Ti-site-substituted PbTiO$_{3}$ in the perovskite structure (6 Zr per 8 f.u.) (single SQS, unstressed, space group Cc (No. 9), a ≤ b ≤ c (pseudocubic), single-domain, T = 0 K, strain held fixed) was studied in r2SCAN+rVV10 with PBEsol's Born charges and ε∞ (remark: this method missed its lab check; the cell is polar, so this may be a frozen ferroelectric's response), where its minimum eigenvalue of the total (electronic + ionic) dielectric tensor equals 45.2, its second-largest eigenvalue of the total (electronic + ionic) dielectric tensor equals 109 and its largest eigenvalue of the static dielectric tensor equals 132.
An O atom (bonded to 2 In and 2 Zn; 3.19 Å from the defect) at interstitial H (charge -1; as a hydroxyl; nearest metals Zn at 2.5 Å, In at 2.8 Å, Zn at 2.9 Å, Zn at 3.1 Å and In at 3.1 Å) in amorphous In-Zn oxide (In:Zn = 1:2) was studied in r2SCAN (remark: not checked against measurements; a learned potential made the glass; it may ionize in a larger cell; metals trap two of the electrons, and in HSE06 such forms are almost never as stable as charge +1; without the cell's charged background, about 0.2 eV higher per unit of positive charge; with the core hole its sign may differ), where its O 1s binding energy shift without final-state effects, relative to the O average in the defect-free film equals 0.30 eV and its initial-state O 1s core-level binding energy shift relative to the same atom in the defect-free structure equals 0.02 eV.
Within r2SCAN molecular dynamics, one impact of a neutral 25 eV Ar atom on Si(100)-(2×1), with one H on each dimer atom, after adding 5.1 HF per nm² (polar angle 0°, aim 0.1 Å from highest Si, trajectory clearing an H at 1.0 Å above the top by 1.17 Å and an H at 0.5 Å above the top by 1.29 Å, T$_{slab}$ = 0 K) (remark: not checked against measurements; one trajectory, not a mean) is found to have a kinetic energy of the reflected argon atom of 0.35 eV, an E$_{f}$/E$_{i}$ of the scattered Ar of 1.4 %, an angle of reflection θ$_{r}$ of Ar relative to the normal of 16 deg and a change in flight direction of the Ar projectile on reflection of 164 deg.
one additional Rh atom in a low-density amorphous SiO$_{2}$ network (electron chemical potential at midgap) was studied in DD-PBE0 on r2SCAN geometries (remark: not checked against measurements; the glass is a bond-switching model), where its energetically favoured charge state equals 1 e.
the reaction Al(C2H5)2(acac)* → Al(C2H5)(acac)* + C2H5* on Al-terminated Ni2Al3(10-11) (acac: acetylacetonate) was studied in harmonic transition-state theory on r2SCAN+rVV10//rev-vdW-DF2 (remark: the same calculation in rev-vdW-DF2 missed its lab check on barriers), where its log10 of the forward rate constant in s⁻¹ at 200 °C equals 9.3, its log10 of the forward rate constant in s⁻¹ at 300 °C equals 9.7, its log10 of the forward rate constant in s⁻¹ at 400 °C equals 10.0, its log10 k$_{b}$ (s⁻¹ per site, unit coverages) at 300 °C equals 5.9 and its log10 of the fraction of gas-phase collisions with the surface that lead to reaction at 300 °C equals 0.0.
The band of the bend of CH bonded to two C and Hf (mixed with the C-C stretch of CH bonded to two C and Hf; the 3rd highest in wavenumber of 6 such; 2 modes per cell) at the reacting site before the step O-Hf(C5H5)(NMe2)(OH)* + H2O → O-Hf(C5H5)(OH)2* + HNMe2 (earlier: HfCp(NMe2)3 binds at O-H and loses NMe2 as HNMe2, then H2O replaces the grafted group's NMe2 with OH, releasing HNMe2) on hydroxylated (101) face of α-cristobalite SiO$_{2}$ with 4.9 OH nm⁻² present as single silanols (1.6 nm² surface cell) was studied in rev-vdW-DF2 (remark: not checked against measurements), where its surface-normal component of the infrared intensity per cell equals 0.3 km/mol.
The reaction NH2(surface) + 1/2 F2(g) → F(surface) + 1/2 N2(g) + H2(g) on GaN(10-10), with one NH2 on each top Ga and one H on each top N, after replacing 1.0 NH2 per nm² by F (0.99 nm² cell) was studied in rev-vdW-DF2//r2SCAN+rVV10 (remark: not checked against measurements), where its mean differential reaction energy over the range from zero to this coverage equals -2.78 eV.
The mean spectrum of 8 random O atoms in a-In–Ga–Zn–O with cation ratio In:Ga:Zn = 1:3:2 (undefected host, quenched structure no. 6, broadening width 1 eV, energies corrected to reproduce the experimental peak in ZnO) was studied in r2SCAN with half a core hole (remark: not checked against measurements; a learned potential made the glass), where its oxygen K-shell absorption cross-section σ at the spectrum's only peak equals 1.14 Mb.
Within optB88-vdW//rev-vdW-DF2, Ni adatom on Si-precovered (10.4 per nm²), Si-terminated NiSi$_{2}$(111) (supercell area of 1.15 nm²) (remark: the same calculation in rev-vdW-DF2 missed its lab check on clean surfaces) is found to have a formation energy referenced to solid Ni of 0.00 eV and an E$_{ads}$ − E$_{ads}$(clean surface), positive if weaker of 0.23 eV.
Cd substituting for Hf (Cd$_{Hf}$) in monoclinic HfO$_{2}$ (charge -1, spin 1/2, about C1 symmetry, nucleus: Cd with 7 O at 2.15 to 2.46 Å, part of the defect, 2.46 Å from the atom with the most spin) was studied in HSE06 (remark: this charge is never the stable one; the isotropic part lacks core polarization), where its smallest-magnitude eigenvalue of the ¹¹¹Cd hyperfine tensor A equals 117 MHz, its second-largest-magnitude principal value of the ¹¹¹Cd hyperfine tensor equals 148 MHz and its cadmium-111 principal hyperfine constant largest in magnitude equals 159 MHz.
The P-Ti pair (P$_{C}$–Ti$_{Si}$) in 4H-SiC (on the quasi-cubic site of C and the quasi-cubic site of Si, net spin 0 μB at charge +1 and 1 μB at charge 0) was studied in r2SCAN (remark: such barriers missed their lab check, and real ones can be far lower), where its E$_{b}$ (Marcus), electron capture, q = +1 equals 0.05 eV and its Marcus barrier for valence-band hole capture by the 0 charge state equals 2.28 eV.
Within RPBE on r2SCAN geometries, Ga on N's site in VN (P-6m2) (rich limits set by the pure elements or spontaneous vacancies, ignoring other compounds) (remark: not checked against measurements) is found to have a heat of solution of bulk gallium at the V-rich limit of 6.06 eV and a heat of solution of bulk gallium at the N-rich limit of 8.01 eV.
The etch reaction MgF2(s) + H2O(g) → MgF(OH)(g) + HF(g) of solid MgF$_{2}$ (P42/mnm) was studied in ωB97M-V//r2SCAN+rVV10 (remark: only r2SCAN+rVV10 has a lab check's verdict), where its energy of the overall reaction per atom removed equals 4.82 eV.
an extra Ni atom in amorphous SiO2 of ordinary density, built by bond switching (charge -1, Fermi level at mid-gap, mean over cells' lowest sites) was studied in r2SCAN (remark: not checked against measurements; the glass is a bond-switching model), where its solution energy referenced to bulk Ni equals 4.71 eV and its E$_{sol}$ (ref. free Ni atom) equals 0.12 eV.
Within r2SCAN + harmonic transition-state theory, an interfacial O vacancy in the GeO$_{2}$/Ge(001) model 2 (1.5 Å into the Ge from interface 1, total charge 0, reaction: Ge-Ge + H2O → Ge-OH + H-Ge) (remark: one path at one site in one model; only H's modes are counted; no tunnelling; not checked against measurements) is found to have a KIE (k$_{H}$/k$_{D}$) of the forward reaction at 125 °C of 5.6 and a KIE (k$_{H}$/k$_{D}$) of the forward reaction at 400 °C of 2.9.
Within r2SCAN+rVV10, a surface W atom (bonded to 10 W, and to 3 C of the adsorbate; 0.1 Å above the adsorbate-free surface's top heavy atom) beside intact adsorbed Mo(C6H6)2 on bare W(110) (coverage 0.88 per nm²) (remark: partly dissociated, with a bond stretched by over 18%) is found to have a lower end of the W–W bond-length range of 2.74 Å, a longest W–W bond of 3.15 Å, a d$_{min}$(W_surf–C_ads) of 2.11 Å and a longest W–C bond length to the adsorbate of 2.45 Å.